## tetragonal Cs2ZnAlAs2Br (space group No. 119)
r2SCAN results
calculated bandgap: 0.85 eV

## Ca3Ga2Si3O12 garnet
r2SCAN results
bulk modulus B0: 164 GPa

## CaPtHf2O6 (space group Cmmm)
r2SCAN results
net magnetic moment μ: 0.00 μB/atom

## (100) cubic CdSeS surface (space group No. 198)
r2SCAN+rVV10 results
E_vac − E_VBM: 5.20 eV